DFT results

Calculations on In2SeS2 [R-3m] with DFT-r2SCAN yield a bulk modulus B of 28 GPa.

With r2SCAN+U, we obtain for K9Ni5Sn5O19 [P1] a bulk modulus B of 101 GPa.

With DFT-r2SCAN, we obtain for AlSbO4 [P2/c] a bulk modulus B of 223 GPa.

Calculations on Sc3HfN [P-3m1] with DFT-r2SCAN yield a bulk modulus B of 92 GPa.

Calculations on Ba2PdGe2Si [Pmm2] with r2SCAN+rVV10 yield a bulk modulus B of 59 GPa.

With r2SCAN+rVV10, we obtain for CdP2 [P41212] a bulk modulus B of 65 GPa.

Calculations on GeS [Cmcm] with r2SCAN+rVV10 yield a bulk modulus B of 29 GPa. When GeS (alpha-SnS type, Pnma) is measured, the bulk modulus is 40.7 GPa.

With DFT-r2SCAN, we obtain for ZnTa2O6 [P-3] a bulk modulus B of 149 GPa.

With DFT-r2SCAN, we obtain for NiZr2N3 [P21/m] a bulk modulus B of 197 GPa.

With DFT-r2SCAN, we obtain for Zr9O2N4 [P-3c1] a bulk modulus B of 199 GPa.

Calculations on CrZr2VN4 [Imma] with DFT-r2SCAN yield a bulk modulus B of 240 GPa.

Calculations on FeTiMo15S31 [P1] with DFT-r2SCAN yield a bulk modulus B of 47 GPa.